Simulation summary

Calculations on Ni2GeSi (Pmm2) with GGA-PBE yield a cell volume per atom of 13 Å³ per atom.
With GGA-PBEsol, we obtain for AgPd2 (Cmcm, orthorhombic) (under 8 GPa pressure) a cell volume per atom of 15 Å³ per atom.